Computed values

## monoclinic HfO2, Cu dopant on a Hf site, M_tot = 1 μ_B at q = -2, M_tot = 0 μ_B at q = -3
DD-r²SCAN results
remark: such values missed their lab check
vertical PL energy, conduction band electron captured by the defect at q = -2: 0.45 eV
vertical photoionisation energy for electron release from charge state -3: 2.69 eV